KPaP2 (R-3m)
functional: r²SCAN+rVV10
average electron effective mass: 4.30 mₑ

Tb3FeGaS7 (P63, hexagonal)
functional: DFT (r2SCAN)
average electron effective mass: 5.20 mₑ

Fr2SnAt2Cl2 (I4/mmm)
functional: r²SCAN+rVV10
average electron effective mass: 0.38 mₑ

CsTlTcBr6 (C2)
functional: r²SCAN+rVV10
average electron effective mass: 16.00 mₑ

Bi2OSe2 (Cmc21)
functional: r²SCAN+rVV10
average electron effective mass: 0.36 mₑ

Na2Tl3RhF9 (P-3m1, trigonal)
functional: DFT (r2SCAN)
average electron effective mass: 16.00 mₑ

Na2Sc2NpSe6 (C2/m)
functional: r²SCAN+rVV10
average electron effective mass: 3.70 mₑ

KTbP2O7·2H2O (P21/c)
functional: DFT (r2SCAN)
average electron effective mass: 0.56 mₑ

Ag2PuO4 (P2/m, monoclinic)
functional: DFT (r2SCAN)
average electron effective mass: 6.90 mₑ

ErPO4 (I41/amd)
functional: DFT (r2SCAN)
average electron effective mass: 1.20 mₑ

C15H10N4O2 (P-1, triclinic)
functional: r²SCAN+rVV10
average electron effective mass: 9.30 mₑ

PbInAlCl6 (P312, trigonal)
functional: r²SCAN+rVV10
average electron effective mass: 0.91 mₑ

BaSbO2At (Cmcm)
functional: r²SCAN+rVV10
average electron effective mass: 0.74 mₑ

CuHf2F11 (C2/c, monoclinic)
functional: DFT (r2SCAN)
average electron effective mass: 5.10 mₑ

C16H15NO5S (P-1, triclinic)
functional: r²SCAN+rVV10
average electron effective mass: 42.00 mₑ

BaSrMgSbAs (Cmc21, orthorhombic)
functional: r²SCAN+rVV10
average electron effective mass: 0.46 mₑ

Sr2LaOsO6 (P21/c, monoclinic)
functional: DFT (r2SCAN)
average electron effective mass: 1.20 mₑ

SrB2Se6 (Cmc21, orthorhombic)
functional: r²SCAN+rVV10
average electron effective mass: 1.00 mₑ

C24H22Na2O12P4 (P-1, triclinic)
functional: r²SCAN+rVV10
average electron effective mass: 5.70 mₑ

C10H18O7 (P21, monoclinic)
functional: r²SCAN+rVV10
average electron effective mass: 8.80 mₑ

Ag2In2SiS6 (Cc)
functional: DFT (r2SCAN)
average electron effective mass: 0.26 mₑ

C2H9ClFeN3O3S (P-1, triclinic)
functional: r²SCAN+rVV10
average electron effective mass: 28.00 mₑ

TlNb(PO4)2 (C2/m, monoclinic)
functional: DFT (r2SCAN)
average electron effective mass: 1.70 mₑ

Cu3CdCl8 (C2/m)
functional: r²SCAN+rVV10
average electron effective mass: 3.30 mₑ

Gd3NbO7 (C2221)
functional: DFT (r2SCAN)
average electron effective mass: 1.50 mₑ

CsMnCr2O8 (P-1)
functional: r²SCAN+U
average electron effective mass: 25.00 mₑ

Bi2(CO3)3 (I213, cubic)
functional: DFT (r2SCAN)
average electron effective mass: 1.90 mₑ

TlSrSeCl (R3m, rhombohedral)
functional: r²SCAN+rVV10
average electron effective mass: 0.34 mₑ

Li2SrMnBr6 (R3, rhombohedral)
functional: r²SCAN+U+rVV10
average electron effective mass: 13.00 mₑ

C15H9ClN4O (P-1)
functional: r²SCAN+rVV10
average electron effective mass: 16.00 mₑ

MgHgSe2 (Pmn21)
functional: r²SCAN+rVV10
average electron effective mass: 0.13 mₑ

SrCa3Ge2 (Pmc21, orthorhombic)
functional: DFT (r2SCAN)
average electron effective mass: 0.29 mₑ